K₂CuMnF₆ (I4/mmm) by r²SCAN => average volume per atom 13.6 Å³/atom
Rb₂SrMgBi₂ (Pmc2₁) by HSE06 => calculated smallest direct band-gap energy Eg,dir 0.54 eV